1. CrNi12Si3 (space group P4/mmm): Meep, on r²SCAN wire-grid polarizer extinction ratio at 365 nm 23.2 dB, wire-grid polarizer transmittance at 365 nm 66 %
2. orthorhombic CaTiO3 (space group Pnma): a fit to the RPA's screening (on r²SCAN's bands) screening parameter 1.43 Å⁻¹
3. As4Se3 (tetraarsenic triselenide) (space group Pnma): HSE06+D3 mean atomic volume 25.7 Å³/atom
4. V2GaC (10-10) surface (space group P6_3/mmc): DFT (r2SCAN) surface formation energy 2.09 J m⁻²
5. wakefieldite (yttrium vanadate), temperature: 900, bands: hse06, carriers: electrons, doping: 19: r²SCAN's bands fitted to HSE06's (with spin-orbit coupling) SOC-included HSE06 gap of the input bands 4.49 eV
6. CuBe2GaSe4 (110) surface (space group I-42m): r²SCAN+rVV10 surface formation energy 0.63 J m⁻²
7. Cu4CdZnSn2S8 (space group P-42m): hybrid DFT (HSE06) theoretical VBM–CBM gap 1.17 eV
8. ScHf2Sn (113) surface (space group P4/mmm): DFT (r2SCAN) surface formation energy 1.59 J m⁻²
9. AgIn5Te8 (space group P-42m): AMSET without the carriers' screening of phonons (r²SCAN's bands fitted to HSE06's, with spin-orbit coupling) Fröhlich scattering fraction for holes in the impurity-free crystal at 600 K 88 %, AMSET p-type PF_best/PF_worst at 600 K and the optimal doping for the best axis 250.7, maximum p-type power factor along the best axis at 600 K from AMSET 19.0 μW/(cm K²), σ (p = 10¹⁹ cm⁻³, 600 K, AMSET) 22 S/cm, μp from AMSET at 600 K and 10¹⁹ holes/cm³ 14 cm²/Vs
10. Hg2ZnSe3 (space group Imm2), temperature: 300: Boltzmann equation in r²SCAN+rVV10 (remark: without scattering by electrons) r²SCAN+rVV10 κl,avg at T = 300 K 0.628 W m-1 K-1, minimum over directions of the lattice thermal conductivity κl at 300 K from r2SCAN Boltzmann transport 0.44 W m-1 K-1, ratio of largest to smallest principal lattice thermal conductivity at 300 K from the phonon Boltzmann equation at the r²SCAN level 2.05
11. FeNi2B (space group Pnma): DFT (r2SCAN) hyperbolic window width ΔE 0.00 eV, chroma C* 4, L* 81, CIELAB a* -1, CIELAB b* 4, minimum principal-axis plasma energy ħω_p,min 2.49 eV
12. DyOF (dysprosium oxide fluoride) (space group R-3m): HSE06+D3 (remark: 4f levels left out) theoretical smallest direct gap 6.70 eV